Task: estimate the r2SCAN+rVV10 result for wurtzite Al0.83Sc0.17N with Lu on 4.17% of the cation sites (stress-free, one quasi-random Al38Sc8Lu2N48 cell).
Answer: average Bader charge of Al 2.50 e, average Bader charge of Lu 1.92 e, average Bader charge of Sc 1.89 e and average Bader charge of N -2.37 e

Task: estimate the r2SCAN+rVV10 result for h-BN-like AlN with 16.7% B substitution on the cation sublattice, layers constrained to be planar (in-plane cell vectors of the wurtzite phase's (0001) plane scaled by +2% biaxial strain, one special quasi-random Al₄₀B₈N₄₈ cell).
Answer: average Bader charge of Al 2.52 e, average Bader charge of B 2.27 e and average Bader charge of N -2.47 e

Task: estimate the r2SCAN+rVV10 result for wurtzite Al0.75Sc0.25N with La on 4.17% of the cation sites (stress-free, one quasi-random Al34Sc12La2N48 cell).
Answer: average Bader charge of Al 2.49 e, average Bader charge of Sc 1.89 e, average Bader charge of La 1.80 e and average Bader charge of N -2.31 e

Task: estimate the r2SCAN+rVV10 result for zinc blende Al0.67Sc0.33N with Be on 6.25% of the cation sites and compensating vacancies on 2.08% of the N sites (stress-free, one quasi-random Al29Sc16Be3N47 cell).
Answer: average Bader charge of Al 2.48 e, average Bader charge of Sc 1.85 e, average Bader charge of Be 1.71 e and average Bader charge of N -2.27 e